When the reaction Ru(chd)(CO)3 → C9H7O3Ru* + H* (by C-H scission; Ru(chd)(CO)3 = tricarbonyl(1,3-cyclohexadiene)ruthenium) at a full inhibitor layer of bis(dimethylamino)dimethylsilane (bound by SiMe2(NMe2)2 → SiC6H17N2* + ½ H2; 1.9 per nm²) on bare ruthenium(0001) (1.57 nm² periodic slab model) is calculated with rev-vdW-DF2//r2SCAN+rVV10 (remark: not checked against measurements; no path to this product was searched; the inhibitors move aside, over an unknown barrier), the reaction energy from the separated reactants to the adsorbed products is -1.95 eV. We ran RPBE//rev-vdW-DF2 on the reaction NHNH* → NHN* + H* on Mo(321) (remark: not checked against measurements) and found that its reaction energy for separately adsorbed reactants and products is -0.38 eV.